Q: What does AMSET without the carriers' screening of phonons (r2SCAN's bands fitted to HSE06's, with spin-orbit coupling) give for In2GaAlSiTe4 (space group P1) (temperature: 600, bands: hse06, carriers: electrons, doping: 19)?
A: The POP share of the total electron scattering rate at 600 K (pure crystal) is 82 %, the 1/τ<sub>POP</sub> (electrons, pure crystal, 600 K) is 61.1 per ps, the σ (AMSET, n<sub>e</sub> = 10¹⁹ cm⁻³, T = 600 K) is 84 S/cm and the S (AMSET, n<sub>e</sub> = 10¹⁹ cm⁻³, T = 600 K) is -414 μV/K.

Q: What does AMSET without the carriers' screening of phonons (r2SCAN's bands fitted to HSE06's, with spin-orbit coupling) give for CdCe<sub>2</sub>N<sub>2</sub>Se<sub>2</sub> (space group No. 137)?
A: The POP share of the total electron scattering rate at 600 K (pure crystal) is 88 %, the best-to-worst-axis S²σ ratio at 600 K from AMSET, at the electron concentration that maximizes the best-axis S²σ is 9.5, the AMSET power factor at 600 K and optimal electron doping along the most favourable axis is 1.8 μW/(cm K²), the σ (AMSET, n<sub>e</sub> = 10¹⁹ cm⁻³, T = 600 K) is 0.00 S/cm and the electron mobility at n = 10¹⁹ cm⁻³ and 600 K (AMSET) is 0.0 cm²/Vs.

Task: estimate the AMSET without the carriers' screening of phonons (r2SCAN's bands fitted to HSE06's, with spin-orbit coupling) result for marcasite-type ruthenium diarsenide (space group No. 58).
Answer: POP share of the total electron scattering rate at 600 K (pure crystal) 96 %, best-to-worst-axis S²σ ratio at 600 K from AMSET, at the electron concentration that maximizes the best-axis S²σ 2.5, AMSET power factor at 600 K and optimal electron doping along the most favourable axis 37.0 μW/(cm K²), σ (AMSET, n<sub>e</sub> = 10¹⁹ cm⁻³, T = 600 K) 68 S/cm and electron mobility at n = 10¹⁹ cm⁻³ and 600 K (AMSET) 42 cm²/Vs

Q: What does AMSET without the carriers' screening of phonons (r2SCAN's bands fitted to HSE06's, with spin-orbit coupling) give for AuCu<sub>8</sub>Ag<sub>3</sub>O<sub>6</sub> (space group No. 2)?
A: The POP share of the total electron scattering rate at 600 K (pure crystal) is 86 %, the best-to-worst-axis S²σ ratio at 600 K from AMSET, at the electron concentration that maximizes the best-axis S²σ is 1.6, the AMSET power factor at 600 K and optimal electron doping along the most favourable axis is 11.6 μW/(cm K²), the σ (AMSET, n<sub>e</sub> = 10¹⁹ cm⁻³, T = 600 K) is 16 S/cm and the electron mobility at n = 10¹⁹ cm⁻³ and 600 K (AMSET) is 10 cm²/Vs.

Task: estimate the AMSET without the carriers' screening of phonons (r2SCAN's bands fitted to HSE06's, with spin-orbit coupling) result for Bi<sub>2</sub>Se<sub>2</sub>S (space group No. 62).
Answer: POP share of the total electron scattering rate at 600 K (pure crystal) 97 %, best-to-worst-axis S²σ ratio at 600 K from AMSET, at the electron concentration that maximizes the best-axis S²σ 1.5, AMSET power factor at 600 K and optimal electron doping along the most favourable axis 6.0 μW/(cm K²), σ (AMSET, n<sub>e</sub> = 10¹⁹ cm⁻³, T = 600 K) 34 S/cm and electron mobility at n = 10¹⁹ cm⁻³ and 600 K (AMSET) 21 cm²/Vs